## ordered Sn₀.₇₅Ge₀.₂₅O₂ in Cmmm, -1% uniaxial strain along [010]
PBE results
hole mass (harmonic mean over directions): 1.539 m_e

## Hf3Si3N8 in R3, +2.25% uniaxial strain along [0001]
GLLB-SC results
hole mass (harmonic mean over directions): 2.418 m_e

## SnHfSiO₆ in P1
PBEsol results
hole mass (harmonic mean over directions): 3.760 m_e

## cubic strontium fluoride in Fm3̄m, +1.6% biaxial strain in the (110) plane
LDA results
hole mass (harmonic mean over directions): 2.082 m_e
energy relative to the unstrained cell: 1.921 meV/atom
mean in-plane stress, positive in tension: 2.157 GPa

## MgAu₂SiS₄ in Pmn2₁
LDA results
remark: doubtful
hole mass (harmonic mean over directions): 0.746 m_e

## CuGaW₂O₈ in C2/c, -2% biaxial strain in the (100) plane
r²SCAN results
hole mass (harmonic mean over directions): 2.342 m_e
energy relative to the unstrained cell: 8.058 meV/atom
mean in-plane stress, positive in tension: -5.760 GPa

## 1T-SnSSe, +1.2% uniaxial strain along [11-20]
PBEsol+D3 results
hole mass (harmonic mean over directions): 0.569 m_e
energy relative to the unstrained cell: 1.049 meV/atom
uniaxial stress, positive in tension: 1.169 GPa

## Y₄Sb₂Se₃ in P4̄3m
LAK results
remark: doubtful: the gap is so narrow that the bands may be inverted
hole mass (harmonic mean over directions): 0.154 m_e

## Ba₃Ti₂ZrO₉ in Cmmm, -1.6% biaxial strain in the (001) plane
r²SCAN results
remark: doubtful
hole mass (harmonic mean over directions): 1.295 m_e

## beta-potassium carbonate
PBE results
remark: doubtful
hole mass (harmonic mean over directions): 4.404 m_e

## Pb₂ZrTiO₆ (PZT 50/50) in P4/mmm, started as P4/mmm
PBE results
hole mass (harmonic mean over directions): 0.457 m_e
shear modulus (Hill average): 83.30 GPa
Young's modulus (Hill average): 213.6 GPa
elastic constant C11: 276.1 GPa
elastic constant C12: 117.8 GPa
experiment: PbZr0.5Ti0.5O3 (alloy): shear modulus 30 GPa (ceramic, sample possibly porous)

## GaAl₂N₃ in C222, +2% biaxial strain in the (100) plane
LDA results
hole mass (harmonic mean over directions): 0.581 m_e